DFT results

[optB88-vdW//r²SCAN+rVV10] amorphous HfO2 surface bearing 6.7 OH groups per nm², reaction C3H4F3S* + H* → CF3C2H4SH at a full inhibitor layer of CF3C2H4SH (bound by CF3C2H4SH + OH* → C3H4SF3* + H2O; 3.3 per nm²), 1.19 nm² supercell (remark: r2SCAN+rVV10 missed its lab check on layers' densities and losses; one patch of a glass that a learned potential made): ΔE_rxn to the adsorbed products = 0.91 eV, overall reaction energy to the desorbed, non-interacting products = 2.42 eV, reaction energy for desorption of the gaseous product = 1.51 eV